We ran detailed balance with unit sticking on r²SCAN+rVV10//rev-vdW-DF2 on cyclo[CH2CH2CH2CH2CH2] adsorbed on Si-terminated C54-TiSi2(111) (remark: the same calculation in rev-vdW-DF2 missed its lab check on binding energies) and found that its log10(kd/s⁻¹) for desorption at 200 °C is 11.8, its log10(kd/s⁻¹) for desorption at 300 °C is 12.4 and its log10(kd/s⁻¹) for desorption at 400 °C is 12.8.

We ran rev-vdW-DF2 on the elementary step cyclo[C(CH)CCCCHCH]* → cyclo[C(C)CCCCHCH]* + H* on the Ru(10-15) surface and found that its dTS(C-H), breaking bond is 1.59 Å, its modulus of the imaginary harmonic frequency of the transition structure on a rigid slab is 826 cm-1, its transition-state net Bader charge of the adsorbate is -1.29 e and its change in forward activation energy on including zero-point energy is -0.12 eV.